Simulation summary

α-cristobalite SiO2(101) surface with 4.9 single silanol groups per nm², band of the O-H stretch of weakly hydrogen-bonded OH bonded to Si (the lower in wavenumber of 2 such; one mode per cell) at the reacting site before the step O-H* + Hf(NEtMe)4 → O-Hf(NEtMe)3* + HNEtMe, 1.6 nm² supercell
functional: rev-vdW-DF2
remark: such values missed their lab check in r2SCAN+rVV10
harmonic wavenumber: 3540 cm-1

the reaction Ni(CO)4* → Ni(CO)3* + CO* on Si-terminated NiSi2(111) precovered with 2.6 N(CH3)2 per nm², 1.15 nm² cell
functional: RPBE//rev-vdW-DF2
energy of the transition state relative to the gas-phase reactant: 2.37 eV